DFT results

| Compound | Case | Theory | Remark | HOMO level, with the atom-side vacuum level as zero [eV] | E_LUMO − E_vac (atom side) [eV] |
|---|---|---|---|---|---|
| one Hf atom on free-standing monolayer 1H-MoS2 with a 21.8° tilt boundary of pentagons and heptagons, with S-S bonds | where it lands, in a periodic sheet of 120 atoms | HSE06+rVV10 on r2SCAN+rVV10 geometries | the cell has a second, opposite boundary | -5.82 | -5.42 |